Computed values

compound  symmetry  case  theory  remark  B0 [GPa]  experiment
alpha-Ta2C  -  -  MACE-MPA-0 (machine-learned potential)  -  296  -
AgInTe2  Pmn21, No. 31  -  PET-OMat-S (machine-learned potential)  -  34  AgInTe2 (chalcopyrite, I-42d): bulk modulus 29.6 GPa
RhPtAg  P2/c, No. 13  2 + 2 superlattice  MACE-MPA-0 (machine-learned potential)  -  171  -
BaCo3Pb2  P6/mmm, No. 191  -  HSE06 hybrid DFT  doubtful: the cell isn't fully relaxed  56  -
TaCo4Cu  F-43m, No. 216  -  MACE-MPA-0 (machine-learned potential)  -  223  -
Ba2Sr2SbBiO  Cm, No. 8  2 + 2 superlattice  MACE-MPA-0 (machine-learned potential)  -  32  -
CoCuAuNi2  Pmn21  2 + 2 superlattice  EAM (force field)  -  128  -
Cu3FeSe4  P-43m  -  r2SCAN meta-GGA  -  35  -
ordered Hg0.5Zn0.25Cd0.25S  Cm, No. 8  1 + 1 superlattice  Stillinger-Weber (force field)  -  67  -
Cr3Sn  P63/mmc, No. 194  -  PET-OMat-S (machine-learned potential)  -  148  -
BaSrCaMg  Pm, No. 6  2 + 2 superlattice  DFT (PBEsol)  -  15  -
Cs2CaMgSb2  P-4m2, No. 115  -  PET-OMat-S (machine-learned potential)  -  17  -
NbNi  P4/mmm, No. 123  -  SevenNet-l3i5 (machine-learned potential)  doubtful: it relaxed to a cell whose proportions differ from the given one's by over 8%  233  -
rock-salt CaO  -  -  rigid-ion Morse (force field)  -  120  bulk modulus 105.9 GPa (lime, adiabatic, ultrasonic)
Co2CuAl2  I4mm, No. 107  -  PET-OMat-S (machine-learned potential)  -  163  -
Cu3Ag3Al2  P21/m, No. 11  2 + 2 superlattice  DFT (PBEsol)  -  132  -